Calculated properties

GGA-PBEsol gives Ca(Sr) in rhombohedral BaPtSrZn (R3m) (substitution level 1/7) a substitution energy E_sub of 0.02 eV.
DFT-LDA gives As substituting for Te (site 3 of 3) in Pb2SeTe (Pm) (1 in 6) (remark: doubtful) a substitution energy E_sub of 0.84 eV.